PBEsol on HSE06 geometries gives the Ti$_{\mathrm{Hf}}$–Si$_{\mathrm{Hf}}$ center in m-HfO$_{2}$ (defect charge +1, electron spin 1/2, point symmetry ~C1) (remark: a lower, rearranged state exists) a net spin on all the Hf atoms of -0.01 electrons, a net spin on all the O atoms of 1.01 electrons, a net spin on all the Si atoms of -0.01 electrons and a net spin on all the Ti atoms of 0.00 electrons.